Task: estimate the r²SCAN+SOC result for N4VW3(100) (Imm2) (7.1 Å thick layer).
Answer: surface energy per unit area 2.3 J/m2

Q: What does r²SCAN give for YScSn (P4/nmm)?
A: The a-axis length is 4.418 Å, the c-axis length is 8.155 Å, the mass density is 5.270 g cm⁻³, the ⟨dNN⟩ is 3.116 Å and the minimum distance between any two atoms is 3.076 Å.

Task: estimate the OFR2 result for Hf2NbTe6 (C2/m).
Answer: D(E) averaged from about 0.2 eV below to about 0.2 eV above EF 0.502 states/eV per atom

Task: estimate the HSE06+D3 result for AlS3Si (P-31m).
Answer: shear modulus (VRH average) 19.56 GPa, Hill-averaged Young's modulus 49.41 GPa, C11 168.8 GPa, C12 40.34 GPa, C13 3.36 GPa and C33 21.95 GPa

Task: estimate the r²SCAN result for AlSb(010) (Cm) (4.8 Å thick layer) (remark: doubtful: it includes the strain energy of another functional's geometry).
Answer: surface energy per unit area 0.4 J/m2

Q: What does vdW-DF-C09 give for a neutral gallium interstitial (Ga_i) in Fe2Ga9La (P6/mmm) (24 atoms/cell)?
A: The D(E) averaged from about 0.4 eV below to about 0.4 eV above EF is 0.354 states/eV per atom.

Q: What does LDA give for hedyphane (As3Ca2ClO12Pb3) (remark: doubtful: it includes the strain energy of another functional's geometry)?
A: The enthalpy of formation is -2.1 eV per atom.

Q: What does GGA-PBEsol give for L12 Pd3Y(111) (4.7 Å thick layer)?
A: The D(E) averaged from about 0.2 eV below to about 0.2 eV above EF is 0.536 states/eV per atom.